Calculated properties

Calculations on the cleavage of the Y-O bond in Y(OH)₂(H₂O)-OSi(OH)₃ (a model cluster for Y silicate) by aqueous H₃PO₄ (3 further explicit waters, etchant at 1 mol/L, a path on which the metal first binds the new group) with r2SCAN-D4/SMD//B3LYP-D4 (remark: this method missed its lab check; includes the metal's uptake of water; the metal may hold too few waters; forms with a further bridge, which can be much lower, were left out) yield a Gibbs free energy of association of the separated reactants into the reactant complex at 25 °C of -120.2 kJ mol⁻¹, a relative Gibbs energy of TS1 (Y-O formation, 25 °C, separated reactants taken as zero) of -102.3 kJ mol⁻¹, a Gibbs energy at 25 °C of the second transition state, where the yttrium–oxygen bond forms, referenced to infinitely separated reactants of -119.8 kJ mol⁻¹ and a G(INT2) − G(separated reactants) at 25 °C (bond intact, new non-aqua ligand on the metal) of -148.3 kJ mol⁻¹.
Calculations on SiH3SiH2SiH2 adsorbed on Si-terminated IrSi(011) (axes b < a < c) precovered with 4.4 PF3 per nm² (1.57 nm² cell) with r2SCAN+rVV10//rev-vdW-DF2 (remark: the same calculation in rev-vdW-DF2 missed its lab check on clean surfaces; an adsorbate has partly split; an adsorbed state may be short-lived) yield a change in adsorption energy relative to the clean surface (positive = weaker binding) of 1.48 eV.
Calculations on the reaction Ru(PhEt)(chd)* → Ru(PhEt)* + chd* on Ru(10-15) precovered with 11.8 H per nm² (1.69 nm² cell, PhEt: ethylbenzene, chd: 1,3-cyclohexadiene) with harmonic transition-state theory on r2SCAN+rVV10//rev-vdW-DF2 (remark: the same calculation in rev-vdW-DF2 missed its lab check on clean surfaces' barriers; an adsorbate's ring lies on the surface, and has nearly left its metal; the barrier may be far too high, as the top wasn't joined to the reactant; no saddle, as the path falls straight to the products; may be too fast, as any rise to the separated fragments isn't counted) yield a log10 of the rate constant of the forward reaction in s⁻¹ at 200 °C of 3.6, a log10 of the rate constant of the forward reaction in s⁻¹ at 300 °C of 5.3 and a log10 of the rate constant of the forward reaction in s⁻¹ at 400 °C of 6.6.
Calculations on Fe on the Ga site in monoclinic gallium sesquioxide (charge -1, spin 2, on the Ga site with 6 O at a mean 2.00 Å, about Cs symmetry, nucleus: O with 2 Ga at 1.80 to 1.89 Å and 1 Fe at 2.08 Å, 2.08 Å from the atom with the most spin, mean of 2 alike) with HSE06 yield a Fermi contact hyperfine coupling a_iso of ¹⁷O of -11.2 MHz, an A_dip(¹⁷O) (A∥ = A_iso + 2A_dip) of -1.73 MHz, a ¹⁷O NQCC of -4.51 MHz, an electric field gradient asymmetry parameter of 0.74, a net unpaired spin inside the atomic Voronoi polyhedron of 0.046 electrons and a s contribution to the site's PAW-sphere spin magnetisation of 0.005 electrons.
With optB86b-vdW on r2SCAN geometries, we obtain for Li migration by the vacancy mechanism in RuTi (space group Pm-3m) (on Ti's site, paired with a vacancy of Ti) (remark: the same calculation in r2SCAN missed its lab check; may not be converged with the cell's size; an upper bound) a Q at fixed vacancy concentration of 3.13 eV.
With PBE0-D3(BJ)/SMD//B3LYP-D4, we obtain for the aqueous cleavage of the Si-O bond of Si(OSi(OH)3)2(OH)-OSi(OH)3 (a cluster model of SiO2) by H3PO4 (3 further explicit waters, etchant at 1 mol/L, associative path) (remark: this method missed its lab check) a Gibbs free energy of association of the separated reactants into the reactant complex at 25 °C of -10.0 kJ mol⁻¹, a relative Gibbs energy of TS1 (Si-O formation, 25 °C, separated reactants taken as zero) of 65.6 kJ mol⁻¹, a ΔG(INT1, adduct) at 25 °C relative to separated reactants of 58.1 kJ mol⁻¹, a TS2 free energy referenced to the free reactants (H-transfer step, T = 25 °C) of 59.8 kJ mol⁻¹, a ΔG of the second intermediate vs. separated reactants (adduct, 25 °C) of 56.0 kJ mol⁻¹ and a ΔG(TS3, Si–O cleavage) vs. separated reactants at 25 °C of 58.6 kJ mol⁻¹.
Calculations on the reaction Ti-O + H2S → Ti-SH + H-O of one molecule with one Ti-O bond in a-TiO₂ (at one 2.08 Å bond picked for a low transition state and for a low product, with the attacked Ti bonded to 5 O, and the leaving O to 2 Ti at an angle of 143° to the bond) with r2SCAN+rVV10 (remark: a learned potential made the glass; other bonds change too; the attacked bond doesn't fully break; includes a lasting rearrangement of the glass) yield a zero-point correction to ETS, with the free gas and the empty glass as reference of 0.01 eV and a ZPVE contribution to the reaction energy ΔEr (w.r.t. the gas-phase reactant and guest-free glass) of 0.15 eV.
With r2SCAN+rVV10, we obtain for Cl adsorbed on clean Ge(100)-p(2×2) with tilted dimers, 9.4 atoms/nm² (1.28 nm² cell) (remark: a rebuilt layer, which a real surface needn't reach) an initial mean Bader charge of surface Ge later bonded to 1 added Cl of 0.01 e, an average Bader charge on surface Ge atoms with 1 added Cl, after surface modification of 0.53 e, an initial mean bond distance to back-bonded Ge neighbours, intact bonds, for surface Ge that takes up 1 added Cl of 2.480 Å and a mean bond distance from surface Ge carrying 1 added Cl to its back-bonded Ge neighbors, intact bonds, after modification of 2.479 Å.
With optB88-vdW//rev-vdW-DF2, we obtain for MoF₅ adsorbed on the Si-terminated Mo₃Si(110) surface precovered with 8.9 Si atoms/nm² (1.35 nm² cell) (remark: the same calculation in rev-vdW-DF2 missed its lab check on clean surfaces; an adsorbed state may be short-lived) a change in adsorption energy relative to the clean surface (positive = weaker binding) of 0.93 eV.
With optB88-vdW//rev-vdW-DF2, we obtain for the reaction Ir(C2H4)2(Cp)* → Ir(cyclo[CCHCHCHCH])(C2H4)2* + H* on Ir(111) precovered with 5.6 CO per nm² (1.61 nm² cell) (remark: the same calculation in rev-vdW-DF2 missed its lab check on clean surfaces' barriers) a forward activation barrier from the adsorbed reactant of 0.47 eV.
With RPBE//rev-vdW-DF2, we obtain for the reaction 3 Ni(iPr-amd)2(g) + AlCl3(g) + 3/2 H2(g) → Ni3Al(s) + 3 HiPr-amd(g) + 3 CH3CHCH2(g) + 3 CH3CCH(g) + 3 CH3CN(g) + 3 HCl(g) + 3 NH3(g) (HiPr-amd: N,N'-diisopropylacetamidine, iPr-amd: N,N'-diisopropylacetamidinate) (remark: this method missed its lab check, putting depositions too far uphill) a ΔEel for the reaction of 4.84 eV, a free energy of reaction, ΔGr, at 200 °C and a partial pressure of 1 bar for each gas of -6.60 eV, a free energy of reaction, ΔGr, at 300 °C and a partial pressure of 1 bar for each gas of -8.78 eV and a free energy of reaction, ΔGr, at 400 °C and a partial pressure of 1 bar for each gas of -10.93 eV.
Calculations on the complex formed by Sc on the Hf site and the O vacancy in hafnium zirconate (space group Pc) (on the O site with 2 Hf + 1 Zr neighbours at a mean 2.11 Å, net spin 1 μB at charge +2 and 0 μB at charge +1) with r2SCAN + one-dimensional multiphonon theory with HSE06 coupling (remark: one charge would lose its carrier to a band; the host also self-traps holes; from an extrapolated curve; such values missed their lab check badly, and real capture can be far faster) yield a direct multiphonon hole capture cross-section at 300 K, charge state +1 of 2.8e-22 cm².